DFT results

Formula  Space group  Theory  Result
IrPdSi$_{2}$  Pmc2$_{1}$  MACE-MPA-0 (machine-learned potential)  polycrystalline shear modulus in the Voigt-Reuss-Hill approximation 73.83 GPa; polycrystalline Young's modulus (Hill) 193.5 GPa; Poisson's ratio (Voigt–Reuss–Hill average) 0.310; v$_{L}$ (polycrystal) 5.176 km s⁻¹; transverse elastic wave velocity in the polycrystal 2.715 km s⁻¹; Debye temperature (elastic) 369.0 K
HfO$_{6}$Si$_{2}$  C2/c  PBEsol  polycrystalline shear modulus in the Voigt-Reuss-Hill approximation 56.72 GPa; polycrystalline Young's modulus (Hill) 142.7 GPa; Poisson's ratio (Voigt–Reuss–Hill average) 0.258
Co$_{6}$FePd  P3m1  PET-OMat-S (machine-learned potential)  polycrystalline shear modulus in the Voigt-Reuss-Hill approximation 63.26 GPa; polycrystalline Young's modulus (Hill) 167.4 GPa; elastic stiffness constant C$_{11}$ 268.2 GPa; elastic stiffness constant C$_{12}$ 136.9 GPa; elastic stiffness constant C$_{13}$ 81.62 GPa; elastic stiffness constant C$_{33}$ 286.8 GPa
In2Ga2SSe3  P3m1  rVV10  polycrystalline shear modulus in the Voigt-Reuss-Hill approximation 15.22 GPa; polycrystalline Young's modulus (Hill) 39.03 GPa; elastic stiffness constant C$_{11}$ 72.60 GPa; elastic stiffness constant C$_{12}$ 22.29 GPa; elastic stiffness constant C$_{13}$ 13.08 GPa